Calculated properties

## TlGaSSe, isolated sheet
DFT-PBE results
remark: doubtful
ionization potential: 5.71 eV

## Mo3S5Te, isolated sheet
HSE06@PBE results
remark: doubtful
ionization potential: 5.34 eV

## AgCrP2Se6, isolated sheet, uniaxial strain ε_yy = +3.6%, y in-plane and ⊥ shortest lattice vector
WC results
ionization potential: 5.43 eV

## BaSn3O4, isolated sheet
vdW-DF-cx results
remark: doubtful
ionization potential: 4.99 eV